interface of β-Al0.25In0.25Ga1.5O3 with β-Ga1.75In0.25O3, (010) orientation, at the in-plane lattice constant of β-Ga1.75In0.25O3 by a dielectric-dependent hybrid with spin–orbit coupling -> conduction band offset ΔEc (positive if lower in β-Al₀.₂₅In₀.₂₅Ga₁.₅O₃) -0.198 eV, computed band gap of β-Al₀.₂₅In₀.₂₅Ga₁.₅O₃ 4.90 eV, computed band gap of β-Ga1.75In0.25O3 4.75 eV
interface of BaSnO₃ with BaZrO₃, (001) orientation, at the in-plane lattice constant of BaSnO₃ by a dielectric-dependent hybrid with spin–orbit coupling (remark: this method failed a lab check: barrier for electrons) -> conduction band offset ΔEc (positive if lower in BaSnO₃) 2.34 eV
interface of GaAs with Al₀.₇₅Ga₀.₂₅As₀.₈₁₂₅P₀.₁₈₇₅, (001) orientation, at the in-plane lattice constant of GaAs by HSE06 with spin–orbit coupling -> conduction band offset ΔEc (positive if lower in GaAs) 0.130 eV, valence band offset ΔEv (positive if lower in Al₀.₇₅Ga₀.₂₅As₀.₈₁₂₅P₀.₁₈₇₅) 0.506 eV, computed band gap of GaAs 1.30 eV, computed band gap of Al₀.₇₅Ga₀.₂₅As₀.₈₁₂₅P₀.₁₈₇₅ 1.94 eV
interface of CdSe with Zn₀.₅Hg₀.₅Te, (001) orientation, at the in-plane lattice constant of ZnTe by HSE06 with spin–orbit coupling -> conduction band offset ΔEc (positive if lower in CdSe) 0.373 eV, valence band offset ΔEv (positive if lower in Zn0.5Hg0.5Te) -1.10 eV, computed band gap of CdSe 1.38 eV, computed band gap of Zn0.5Hg0.5Te 0.650 eV
interface of In₀.₁₈₇₅Al₀.₁₂₅Ga₀.₆₈₇₅As with In₀.₂₅Al₀.₂₅Ga₀.₅As₀.₈₁₂₅Sb₀.₁₈₇₅, (001) orientation, at the in-plane lattice constant of GaAs by HSE06 with spin–orbit coupling -> conduction band offset ΔEc (positive if lower in In₀.₁₈₇₅Al₀.₁₂₅Ga₀.₆₈₇₅As) 0.111 eV, valence band offset ΔEv (positive if lower in In₀.₂₅Al₀.₂₅Ga₀.₅As₀.₈₁₂₅Sb₀.₁₈₇₅) -0.280 eV, computed band gap of In₀.₁₈₇₅Al₀.₁₂₅Ga₀.₆₈₇₅As 1.23 eV, computed band gap of In₀.₂₅Al₀.₂₅Ga₀.₅As₀.₈₁₂₅Sb₀.₁₈₇₅ 1.06 eV
interface of In₀.₃₇₅Al₀.₄₃₇₅Ga₀.₁₈₇₅As with GaSb₀.₃₇₅As₀.₆₂₅, (001) orientation, at the in-plane lattice constant of InP by HSE06 with spin–orbit coupling -> conduction band offset ΔEc (positive if lower in In₀.₃₇₅Al₀.₄₃₇₅Ga₀.₁₈₇₅As) -0.0750 eV, valence band offset ΔEv (positive if lower in GaSb0.375As0.625) -0.564 eV, computed band gap of In₀.₃₇₅Al₀.₄₃₇₅Ga₀.₁₈₇₅As 1.28 eV, computed band gap of GaSb0.375As0.625 0.637 eV
Zn0.4375Mg0.5625Se/Cd0.75Mg0.25S0.6875Se0.3125 on InP(001) by HSE06 with spin–orbit coupling -> conduction band offset ΔEc (positive if lower in Zn₀.₄₃₇₅Mg₀.₅₆₂₅Se) -0.670 eV, valence band offset ΔEv (positive if lower in Cd₀.₇₅Mg₀.₂₅S₀.₆₈₇₅Se₀.₃₁₂₅) 0.0942 eV, computed band gap of Zn₀.₄₃₇₅Mg₀.₅₆₂₅Se 2.84 eV, computed band gap of Cd₀.₇₅Mg₀.₂₅S₀.₆₈₇₅Se₀.₃₁₂₅ 2.27 eV
interface of Al₀.₅In₀.₅As with Al₀.₃₁₂₅In₀.₆₈₇₅As, (110) orientation, at the in-plane lattice constant of InP by HSE06 with spin–orbit coupling -> conduction band offset ΔEc (positive if lower in Al0.5In0.5As) -0.216 eV, valence band offset ΔEv (positive if lower in Al0.3125In0.6875As) -0.180 eV, computed band gap of Al0.5In0.5As 1.42 eV, computed band gap of Al0.3125In0.6875As 1.02 eV
interface of In0.0625Al0.875Ga0.0625Sb with InSb0.375As0.625, (001) orientation, at the in-plane lattice constant of InSb0.375As0.625 by HSE06 with spin–orbit coupling (remark: a layer has next to no gap) -> conduction band offset ΔEc (positive if lower in In₀.₀₆₂₅Al₀.₈₇₅Ga₀.₀₆₂₅Sb) -1.28 eV, valence band offset ΔEv (positive if lower in InSb0.375As0.625) -0.0689 eV, computed band gap of In₀.₀₆₂₅Al₀.₈₇₅Ga₀.₀₆₂₅Sb 1.35 eV, computed band gap of InSb0.375As0.625 0.00490 eV
interface of NaSb₀.₂₅Ta₀.₇₅O₃ with Sr₀.₅Ba₀.₅TiO₃, (001) orientation, at the in-plane lattice constant of Sr₀.₅Pb₀.₅TiO₃ by a dielectric-dependent hybrid with spin–orbit coupling (remark: this method failed a lab check: barrier for electrons) -> conduction band offset ΔEc (positive if lower in NaSb0.25Ta0.75O3) -0.641 eV
interface of Hg₀.₁₈₇₅Zn₀.₈₁₂₅S₀.₁₂₅Te₀.₈₇₅ with Hg₀.₃₇₅Cd₀.₅₆₂₅Mg₀.₀₆₂₅S₀.₃₇₅Se₀.₃₇₅Te₀.₂₅, (110) orientation, at the in-plane lattice constant of GaSb by HSE06 with spin–orbit coupling -> conduction band offset ΔEc (positive if lower in Hg₀.₁₈₇₅Zn₀.₈₁₂₅S₀.₁₂₅Te₀.₈₇₅) -0.930 eV, valence band offset ΔEv (positive if lower in Hg₀.₃₇₅Cd₀.₅₆₂₅Mg₀.₀₆₂₅S₀.₃₇₅Se₀.₃₇₅Te₀.₂₅) 0.403 eV, computed band gap of Hg₀.₁₈₇₅Zn₀.₈₁₂₅S₀.₁₂₅Te₀.₈₇₅ 1.34 eV, computed band gap of Hg₀.₃₇₅Cd₀.₅₆₂₅Mg₀.₀₆₂₅S₀.₃₇₅Se₀.₃₇₅Te₀.₂₅ 0.815 eV
interface of InAs with In₀.₉₃₇₅Ga₀.₀₆₂₅As₀.₅P₀.₅, (001) orientation, at the in-plane lattice constant of In₀.₈₁Al₀.₁₉As by HSE06 with spin–orbit coupling -> conduction band offset ΔEc (positive if lower in InAs) 0.226 eV, valence band offset ΔEv (positive if lower in In₀.₉₃₇₅Ga₀.₀₆₂₅As₀.₅P₀.₅) 0.228 eV, computed band gap of InAs 0.313 eV, computed band gap of In₀.₉₃₇₅Ga₀.₀₆₂₅As₀.₅P₀.₅ 0.766 eV
interface of ZnO with Zn₀.₉₃₇₅Mg₀.₀₆₂₅O, (101̄0) orientation, at the in-plane lattice constant of GaN by HSE06 with spin–orbit coupling -> conduction band offset ΔEc (positive if lower in ZnO) 0.0792 eV, computed band gap of ZnO 2.47 eV, computed band gap of Zn0.9375Mg0.0625O 2.61 eV
interface of Ga₀.₁₂₅Al₀.₈₇₅As with AlP₀.₀₆₂₅As₀.₉₃₇₅, (110) orientation, at the in-plane lattice constant of GaAs by HSE06 with spin–orbit coupling -> conduction band offset ΔEc (positive if lower in Ga0.125Al0.875As) -0.0880 eV, valence band offset ΔEv (positive if lower in AlP0.0625As0.9375) 0.113 eV, computed band gap of Ga0.125Al0.875As 1.96 eV, computed band gap of AlP0.0625As0.9375 1.99 eV
Ge/Ge0.96875Sn0.03125 on Ge(001) by HSE06 with spin–orbit coupling -> conduction band offset ΔEc (positive if lower in Ge) -0.0348 eV, valence band offset ΔEv (positive if lower in Ge₀.₉₆₈₇₅Sn₀.₀₃₁₂₅) -0.0669 eV, computed band gap of Ge 0.716 eV, computed band gap of Ge₀.₉₆₈₇₅Sn₀.₀₃₁₂₅ 0.614 eV
interface of K₀.₅Na₀.₅Ta₀.₅Nb₀.₅O₃ with BiScO₃, (001) orientation, at the in-plane lattice constant of K₀.₅Na₀.₅Ta₀.₅Nb₀.₅O₃ by a dielectric-dependent hybrid with spin–orbit coupling (remark: this method failed a lab check: barrier for electrons) -> conduction band offset ΔEc (positive if lower in K₀.₅Na₀.₅Ta₀.₅Nb₀.₅O₃) 0.967 eV
interface of GaSb with Ga₀.₁₈₇₅Al₀.₈₁₂₅Sb, (001) orientation, at the in-plane lattice constant of GaAs₀.₂₅Sb₀.₇₅ by HSE06 with spin–orbit coupling -> conduction band offset ΔEc (positive if lower in GaSb) 0.138 eV, valence band offset ΔEv (positive if lower in Ga0.1875Al0.8125Sb) 0.372 eV, computed band gap of GaSb 0.679 eV, computed band gap of Ga0.1875Al0.8125Sb 1.19 eV
interface of Ga₀.₈₁₂₅In₀.₁₈₇₅N with GaN, (101̄0) orientation, at the in-plane lattice constant of GaN by HSE06 with spin–orbit coupling -> conduction band offset ΔEc (positive if lower in Ga0.8125In0.1875N) 0.483 eV, computed band gap of Ga0.8125In0.1875N 2.48 eV, computed band gap of GaN 3.22 eV
In0.6875Al0.3125P/In0.125Al0.875As on In0.375Al0.625P(001) by HSE06 with spin–orbit coupling -> conduction band offset ΔEc (positive if lower in In₀.₆₈₇₅Al₀.₃₁₂₅P) -0.110 eV, valence band offset ΔEv (positive if lower in In₀.₁₂₅Al₀.₈₇₅As) -0.162 eV, computed band gap of In₀.₆₈₇₅Al₀.₃₁₂₅P 2.10 eV, computed band gap of In₀.₁₂₅Al₀.₈₇₅As 1.82 eV
interface of Ga₀.₅In₀.₅As with In₀.₃₇₅Al₀.₅₆₂₅Ga₀.₀₆₂₅As, (001) orientation, at the in-plane lattice constant of InP by HSE06 with spin–orbit coupling -> conduction band offset ΔEc (positive if lower in Ga0.5In0.5As) 0.564 eV, valence band offset ΔEv (positive if lower in In₀.₃₇₅Al₀.₅₆₂₅Ga₀.₀₆₂₅As) 0.265 eV, computed band gap of Ga0.5In0.5As 0.652 eV, computed band gap of In₀.₃₇₅Al₀.₅₆₂₅Ga₀.₀₆₂₅As 1.48 eV
interface of Mg₀.₉₃₇₅Hg₀.₀₆₂₅S with MgS, (001) orientation, at the in-plane lattice constant of GaAs by HSE06 with spin–orbit coupling -> conduction band offset ΔEc (positive if lower in Mg0.9375Hg0.0625S) 0.465 eV, valence band offset ΔEv (positive if lower in MgS) 0.260 eV, computed band gap of Mg0.9375Hg0.0625S 3.81 eV, computed band gap of MgS 4.53 eV
interface of β-Ga₂O₃ with β-Al₁.₂₅In₀.₂₅Ga₀.₅O₃, (010) orientation, at the in-plane lattice constant of β-Ga₂O₃ by a dielectric-dependent hybrid with spin–orbit coupling -> conduction band offset ΔEc (positive if lower in β-Ga₂O₃) 0.751 eV, computed band gap of β-Ga₂O₃ 5.04 eV, computed band gap of β-Al₁.₂₅In₀.₂₅Ga₀.₅O₃ 5.92 eV
In0.875Ga0.125Sb/In0.8125Al0.1875Sb on In0.8125Al0.1875Sb(001) by HSE06 with spin–orbit coupling -> conduction band offset ΔEc (positive if lower in In₀.₈₇₅Ga₀.₁₂₅Sb) 0.269 eV, valence band offset ΔEv (positive if lower in In₀.₈₁₂₅Al₀.₁₈₇₅Sb) 0.100 eV, computed band gap of In₀.₈₇₅Ga₀.₁₂₅Sb 0.0545 eV, computed band gap of In₀.₈₁₂₅Al₀.₁₈₇₅Sb 0.423 eV
In0.6875Al0.125Ga0.1875As0.1875P0.8125/In0.4375Al0.1875Ga0.375As0.375P0.625 on InP(001) by HSE06 with spin–orbit coupling -> conduction band offset ΔEc (positive if lower in In₀.₆₈₇₅Al₀.₁₂₅Ga₀.₁₈₇₅As₀.₁₈₇₅P₀.₈₁₂₅) 0.0802 eV, valence band offset ΔEv (positive if lower in In₀.₄₃₇₅Al₀.₁₈₇₅Ga₀.₃₇₅As₀.₃₇₅P₀.₆₂₅) -0.123 eV, computed band gap of In₀.₆₈₇₅Al₀.₁₂₅Ga₀.₁₈₇₅As₀.₁₈₇₅P₀.₈₁₂₅ 1.39 eV, computed band gap of In₀.₄₃₇₅Al₀.₁₈₇₅Ga₀.₃₇₅As₀.₃₇₅P₀.₆₂₅ 1.35 eV